First-principles data

| Crystal | Theory | Remark | Adsorption energy referenced to the isolated gas-phase atom (negative if bound) [eV] |
|---|---|---|---|
| isolated Ru adatom on Cu(111) with 25% In in the top layer | RPBE | the same calculation in r2SCAN+rVV10 missed its lab check on metal adatoms; functionals disagree on its spin; the added element's arrangement is assumed | -3.566 |